Computed values

compound, space group, case, functional, result
Sc2Pb3Ge, Pm, -, optPBE-vdW, density of states within about 0.4 eV of the Fermi level 0.643 states/eV per atom; energy of mixing from ScGe2 and ScPb2 in the Cmcm structure 62.52 meV/atom
Ca2Ir3Si, R-3m, "neutral Ir-on-Si antisite, 24-atom cell", r²SCAN, density of states within about 0.4 eV of the Fermi level 0.596 states/eV per atom
Ag₂ZnGeTe₄, "I4̄2m, no. 121", -, DFT-LDA, density of states within about 0.4 eV of the Fermi level 0.227 states/eV per atom
TiAu₂Sn, "P4/mmm, no. 123", "neutral V_{Au} center, supercell of 32 atoms", SOGGA11, density of states within about 0.4 eV of the Fermi level 0.731 states/eV per atom
Sb₄As₂SeS₂, "C2/m, no. 12", -, HLE17, density of states within about 0.4 eV of the Fermi level 0.135 states/eV per atom
Au5Sn, R32, "Fe substituting for Au (next to 9 Au and 3 Sn), 1 in 20", TASK, density of states within about 0.4 eV of the Fermi level 0.312 states/eV per atom; spin polarisation near the Fermi level -28.28 %; net spin moment of the cell 3.6 μB; largest spin moment on one atom 3.452 μB
ZrTiIr₂Co₂Zn₂, "P4̄m2, no. 115", "Ta_{Zr} center, 1 out of 4", HISS, density of states within about 0.4 eV of the Fermi level 0.281 states/eV per atom
WTi2SnS8, C2/m, -, r2SCAN+SOC, density of states within about 0.4 eV of the Fermi level 0.349 states/eV per atom
B2 TiRu, Pm-3m, "Ni substituting for Ti, 1 in 16", GGA-PBEsol, density of states within about 0.4 eV of the Fermi level 0.442 states/eV per atom; spin polarisation near the Fermi level -8.80 %; net spin moment of the cell 1.333 μB; largest spin moment on one atom 0.604 μB
Sc₂TaRh₉, "P4/mmm, no. 123", "neutral V_{Sc} center, supercell of 48 atoms", r²SCAN, density of states within about 0.4 eV of the Fermi level 0.851 states/eV per atom
hexagonal hafnium diboride, -, -, DFT-LDA, density of states within about 0.4 eV of the Fermi level 0.090 states/eV per atom
PdCo₇Si₂Ge₂, "Pm, no. 6", "neutral V_{Co} center (site 2 of 7), supercell of 24 atoms", GGA-PBEsol, density of states within about 0.4 eV of the Fermi level 0.975 states/eV per atom; spin polarisation near the Fermi level -14.60 %; net spin moment of the cell 3.959 μB; largest spin moment on one atom 0.526 μB
RuPtZnAl, "F4̄3m, no. 216", "neutral Zn_{Ru} center, supercell of 32 atoms", GGA-PBEsol, density of states within about 0.4 eV of the Fermi level 0.260 states/eV per atom
A15 V₃Ir, -, "Pt_{V} center, 1 out of 24", GGA-PBEsol, density of states within about 0.4 eV of the Fermi level 0.857 states/eV per atom
SrCuGa₂Al, "I4̄m2, no. 119", -, vdW-DF3-opt2, density of states within about 0.4 eV of the Fermi level 0.373 states/eV per atom
RuO2, Pa-3, "Be substituting for Ru, 1 in 8", r2SCAN+D3(BJ), density of states within about 0.4 eV of the Fermi level 0.510 states/eV per atom